Rb2PdI5 (rubidium palladium iodide) in C2/m
functional: r2SCAN+rVV10
formation energy per atom: -0.92 eV atom⁻¹